Within HSE06, AlMoO3 in P21/m is found to have an optical birefringence at a wavelength of 193 nm based on the HSE06 electronic structure of 0.335 and a HSE06 refractive index at 193 nm of 2.21.

CsKrF3 in Cmmm (wavelength: 193) was studied in HSE06, where its optical birefringence at a wavelength of 193 nm based on the HSE06 electronic structure equals 0.254.

Within HSE06, TiBi8F6 in P4/nmm is found to have an optical birefringence at a wavelength of 193 nm based on the HSE06 electronic structure of 0.262 and a HSE06 refractive index at 193 nm of 0.66.

Within HSE06, CsSi8H in P21/m is found to have an optical birefringence at a wavelength of 193 nm based on the HSE06 electronic structure of 0.209 and a HSE06 refractive index at 193 nm of 1.29.

Pt2LaNaO6 in P21/m was studied in HSE06, where its optical birefringence at a wavelength of 193 nm based on the HSE06 electronic structure equals 0.596 and its HSE06 refractive index at 193 nm equals 2.18.

RuBiF6 in R-3 was studied in HSE06, where its optical birefringence at a wavelength of 193 nm based on the HSE06 electronic structure equals 0.215 and its HSE06 refractive index at 193 nm equals 2.07.

zirconium oxide sulfide in Pnma was studied in HSE06, where its optical birefringence at a wavelength of 193 nm based on the HSE06 electronic structure equals 0.059 and its HSE06 refractive index at 193 nm equals 2.49.